DFT results

| Formula | Case | Method | Remark | ¹⁷O quadrupole coupling C_Q (eQV_zz/h) [MHz] |
|---|---|---|---|---|
| amorphous InGaZnO4 of low density (5.53 g/cm³) | O atom (bonded to 3 In and 1 Zn at 1.92 to 2.37 Å), defect-free, quenched sample 7 | LAK on r2SCAN geometries | such values missed their lab check; a learned potential made the glass | -2.52 |